DFT results

PBEsol run on TiW (space group Cmmm) finished: average DOS within approximately ±0.2 eV of the Fermi level = 1.349 states/eV per atom, avg. Fermi velocity vF = 4.147 10⁵ m/s
LDA run on Mg3TeSe2 (space group Cmc21) finished: directional harmonic mean hole mass ⟨1/mh*⟩⁻¹ = 0.483 m_e, energy of mixing ΔE_mix (reference states: MgTe and MgSe, both in space group P63mc) = 6.340 meV atom⁻¹